First-principles data

- Cu4SnP10 (R3m), holes: HSE06 with spin–orbit coupling S (600 K, doping 1e+18 cm⁻³) 670 μV K⁻¹, S (600 K, doping 1e+19 cm⁻³) 475 μV K⁻¹, S (600 K, doping 1e+20 cm⁻³) 300 μV K⁻¹, S (600 K, doping 1e+21 cm⁻³) 144 μV K⁻¹